Task: estimate the r2SCAN result for intermetallic Fe$_4$Ir$_3$Al (Immm).
Answer: atomic volume 13.2 Å^3/atom

Q: What does r2SCAN give for Ti$_{36}$SnSi$_{17}$N$_{18}$ (P-6m2)?
A: The K$_0$ is 190 GPa.

Q: What does r2SCAN give for intermetallic FeCoSn$_4$ (I422)?
A: The formation energy from the elements is 0.14 eV per atom.

Task: estimate the r2SCAN result for inverse spinel Mg$_2$SnO$_4$ (Imma).
Answer: magnetization M 0.00 Bohr magnetons per atom

Task: estimate the r2SCAN+D4 result for GeW$_8$Se$_7$S$_8$ (P3m1).
Answer: formation energy from the elements -0.62 eV per atom

Q: What does r2SCAN+rVV10 give for HfSbTe$_4$ (P2/m)?
A: The formation energy from the elements is -0.49 eV per atom.

Q: What does r2SCAN+rVV10 give for Cs$_2$Te$_2$ (cesium telluride) (Pbam)?
A: The ρ is 4.94 g/cc, the signed distance to the hull of all other phases (positive above) is -43 meV atom⁻¹ and the atomisation energy per atom is 2.74 eV per atom.

Task: estimate the r2SCAN+rVV10 result for a (11-23)-oriented MgCd$_2$As$_6$O$_{18}$ surface (R-3m).
Answer: E$_{surf}$ 1.12 J/m^2

Task: estimate the r2SCAN result for W$_{10}$Ge$_{10}$Si$_9$ (I4/mmm).
Answer: magnetization M 0.00 Bohr magnetons per atom

Task: estimate the HSE06 result for TaI3Br (C2/m).
Answer: magnetization M 0.00 Bohr magnetons per atom

Q: What does r2SCAN give for a neutral copper vacancy defect in Sr$_2$CuGaO$_3$S (P4/nmm)?
A: The change in total supercell magnetisation on introducing a vacancy is 0.00 μ_B.

Q: What does r2SCAN give for MgZrCl$_6$ (magnesium zirconium chloride) (P-31c)?
A: The ρ is 2.52 g/cc, the signed distance to the hull of all other phases (positive above) is -10 meV atom⁻¹ and the atomisation energy per atom is 4.01 eV per atom.

Task: estimate the r2SCAN result for Na$_{14}$LiCuSi$_{16}$O$_{16}$N$_{16}$ (P1).
Answer: formation energy from the elements -1.87 eV per atom

Task: estimate the HSE06 result for La2Zr2O5SeS (I4mm).
Answer: calculated bandgap energy 2.99 eV

Task: estimate the r2SCAN+U result for Cu$_2$Mg$_{22}$MnO$_{28}$ (copper magnesium manganese oxide) (C2/m).
Answer: shear modulus 109 GPa and Young's modulus 263 GPa

Q: What does r2SCAN+D4 give for Li$_2$WO$_2$(OH)$_4$ (C2/m)?
A: The formation energy from the elements is -1.71 eV per atom.

Q: What does r2SCAN give for breyite (CaSiO$_3$) (P-1)?
A: The elongation of the crystal's equilibrium form is 1.25, the flatness of the Wulff polyhedron is 1.5, the largest {hkl} Wulff area fraction is 44 %, the mean surface energy of the equilibrium morphology is 0.68 J/m^2, the formation energy of a 5 nm nanoparticle is -3.184 eV per atom and the sphericity of the Wulff shape is 0.79.

Q: What does r2SCAN+D4 give for HgF2 (P-3m1)?
A: The magnetization M is 0.00 Bohr magnetons per atom.

Q: What does r2SCAN+rVV10 give for Hf$_6$Ga$_3$Ge$_7$Te$_2$ (I-4m2)?
A: The shear modulus is 71 GPa and the Young's modulus is 174 GPa.

Task: estimate the r2SCAN result for LiMgMn2Te4 (I-4).
Answer: atomic volume 31.6 Å^3/atom

Q: What does r2SCAN give for Ba$_8$Hf$_6$O$_{19}$(O$_2$) (C2)?
A: The atomic volume is 15.2 Å^3/atom.

Task: estimate the r2SCAN result for Cs2I (P42/mnm).
Answer: atomic volume 80.4 Å^3/atom

Task: estimate the r2SCAN result for the (001) surface of Zr2Ru5Ga2 (Cmcm).
Answer: work function 4.29 eV

Task: estimate the r2SCAN result for Hf3Nb2VGe3 (P63/mcm) (no spin).
Answer: ρ 10.53 g/cc, atomisation energy per atom 5.78 eV per atom and DOS at E$_F$ 0.639 per eV per atom